Computed values

RbLaTiO4 in I4mm by PBEsol -> V/N 16.2 Å³/atom